Calculated properties

| Formula | Symmetry | System | Method | Remark | Result |
|---|---|---|---|---|---|
| Mo4Co2C | Fd-3m, no. 227 | (1 1 0) face, top layer 2 Mo, then MoC | r²SCAN | - | work function 4.2 eV |
| Be2Sn2As3P | C2, no. 5 | V_{Be}, at the chemical potential limit most favorable to the defect | r²SCAN with HSE06 band edges | further charges may be stable | formation energy with Fermi level at valence band top (charge +2) 1.43 eV; formation energy with Fermi level at valence band top (charge +1) 1.77 eV; formation energy with Fermi level at valence band top (charge 0) 2.21 eV; formation energy with Fermi level at valence band top (charge -1) 2.74 eV; formation energy with Fermi level at valence band top (charge -2) 3.09 eV |
| monazite-type BiPO4 | P21/c | N on O's site, site 4e at 0.35 0.6 0.04 | r²SCAN with HSE06 band edges | - | transition level above valence band (+3/+2) 0.82 eV; transition level below conduction band (+3/+2) 4.51 eV; transition level above valence band (+2/+1) 1.31 eV; transition level below conduction band (+2/+1) 4.02 eV; transition level above valence band (+1/0) 1.51 eV; transition level below conduction band (+1/0) 3.81 eV |
| SrCaMgSbAs | Cmc21, no. 36 | H_{i} | r²SCAN+rVV10 with HSE06 band edges | - | transition level above valence band (+1/-1) 0.55 eV; transition level below conduction band (+1/-1) 1.01 eV |
| Zn2Sn2As3P | C2, no. 5 | O_{P}, at the chemical potential limit most favorable to the defect | r²SCAN+rVV10 with HSE06 band edges | further charges may be stable | formation energy with Fermi level at valence band top (charge +1) 1.57 eV; formation energy with Fermi level at valence band top (charge 0) 2.13 eV; formation energy with Fermi level at valence band top (charge -1) 2.53 eV; formation energy with Fermi level at valence band top (charge -2) 3.95 eV |
| Cs2Te3 | Cmc21 | Se on Te's site, site 8b at 0.25 0.33 0.85, in the growth that favours it most | r²SCAN+rVV10 with HSE06 band edges | - | formation energy with Fermi level at valence band top (charge 0) 0.06 eV; formation energy with Fermi level at valence band top (charge -1) 1.61 eV; formation energy with Fermi level at valence band top (charge -2) 2.75 eV |
| rock-salt CdS | Fm-3m | Cd vacancy, in the growth that favours it most | r²SCAN with HSE06 band edges | further charges may be stable | formation energy with Fermi level in mid gap 1.47 eV |
| strontium hexafluorozirconate (SrZrF6) | Cmme, no. 67 | La_{Sr}, at the chemical potential limit most favorable to the defect | r²SCAN with HSE06 band edges | further charges may be stable | formation energy with Fermi level at valence band top (charge +1) -6.53 eV |
| C2H5CuINS | P31c | (11-20) surface, ending in H over 2 H, from the bulk band edges | r²SCAN+rVV10 | - | ionization energy 4.1 eV |
| zinc selenite (ZnSeO3) | Pnma, no. 62 | Zn_{i} | HSE | further charges may be stable | transition level above valence band (+2/+1) 2.79 eV; transition level below conduction band (+2/+1) 2.38 eV; transition level above valence band (+1/0) 3.34 eV; transition level below conduction band (+1/0) 1.84 eV |
| La5Ta2O12 | C2/m, no. 12 | (1 1 -2) face, top layer O, then TaO4 | r²SCAN | - | outer atoms move out from slab middle (O) -0.24 Å |
| CdZnSe2 | P3m1, no. 156 | (10-12) face, top layer half a plane of Zn, then Se, from the bulk band edges | HSE | - | electron affinity 4.7 eV |
| tricopper silicide (Cu3Si) | I4/mmm, no. 139 | (1 0 1) face, top layer half a plane of Si, then Cu | r²SCAN | - | tensile surface stress averaged over directions 0.5 N/m |
| MgCd3S4 | P-43m, no. 215 | S_{Cd} | r²SCAN+rVV10 with HSE06 band edges | - | unpaired electrons (charge +2) 0.00; unpaired electrons (charge +1) 1; unpaired electrons (charge 0) 0.00; unpaired electrons (charge -1) 1; unpaired electrons (charge -2) 0.00 |
| Al2GeSe | I-42d | (001) surface, ending in half a plane of Al over GeSe, from the bulk band edges | r²SCAN | - | ionization energy 5.8 eV |
| hafnon (hafnium orthosilicate) | - | (N_{O} + V_{O}) complex | HSE | the host may rearrange around N_O–v_O(+7); N_O–v_O(+7) may not be converged; shallow levels aren't counted | highest stable charge 7 e |